First-principles data

Compound & Symmetry & Functional & Computed band gap E$_g$ [eV] & experiment \\
\hline
chalcopyrite silver gallium selenide & - & r2SCAN & 0.84 & band gap 1.83 eV (direct) \\
orthorhombic LuRhO$_3$ & Pnma & HSE06 & 2.76 & band gap 2.2 eV \\
orthorhombic Na$_3$Pt$_4$Ga$_7$ & Immm & r2SCAN & 0.00 & - \\
monoclinic yttrium oxyorthogermanate (Y$_2$GeO$_5$) & C2/c & HSE06 & 5.83 & - \\
CdSe2 & Pnnm & HSE06 & 0.84 & - \\
triclinic Sr$_3$Ca$_3$CuNi$_4$O$_{15}$ & P1 & r2SCAN & 0.56 & - \\
CaLaZn(PO4)F4 & C2 & r2SCAN & 5.32 & - \\
monoclinic NaGeNbO$_5$ & P2$_1$/c & r2SCAN & 3.78 & - \\
spinel magnesium orthogermanate & - & r2SCAN & 4.04 & Mg2GeO4 (spinel, Fd-3m): optical gap 5.1 eV (film, spectroscopic ellipsometry) \\
La2PF2 & P-3m1 & r2SCAN & 0.00 & - \\
Sr16Bi8AuSc7O48 & P-1 & r²SCANh & 1.42 & - \\
orthorhombic LaIrGa & Pnma & r2SCAN & 0.00 & - \\